Simulation summary

## Nb2AsP (Imm2)
DFT-PBEsol results
lowest ω_opt(Γ) (< 0 if imaginary): 159.8 1/cm

## Si4Ge3C (P-43m), Al atom occupying a Si lattice site (AlSi), 1 in every 16 substituted
DFT-PBE results
substitutional energy: -0.04 eV